Computed values

* BaSrPd2Al4 [Amm2]: r2SCAN meta-GGA color coordinate L* 72, CIELAB a* 6, b* (CIELAB color) 5, chroma (C*ab) 8
* La4Mg3Rh2 [P2/m, #10]: r2SCAN meta-GGA color coordinate L* 79, CIELAB a* 0.00, b* (CIELAB color) 6, chroma (C*ab) 6